We ran DFT-r2SCAN on Pd7SnAs2 in #139 and found that its number of electrons in occupied 4s states per As atom is 1.6, its normalized first moment of the occupied As 4s projected density of states about EF is -12.38 eV, its number of electrons in occupied 4p states per As atom is 3.5 and its normalized first moment of the occupied As 4p projected density of states about EF is -4.98 eV.

When Hf4Cr2In5 in #10 is calculated with DFT-r2SCAN, the number of electrons in occupied 5d states per Hf atom is 3.1, the normalized first moment of the occupied Hf 5d projected density of states about EF is -1.99 eV, the number of electrons in occupied 3d states per Cr atom is 5.0, the normalized first moment of the occupied Cr 3d projected density of states about EF is -1.99 eV, the number of electrons in occupied 5s states per In atom is 1.1 and the normalized first moment of the occupied In 5s projected density of states about EF is -5.95 eV.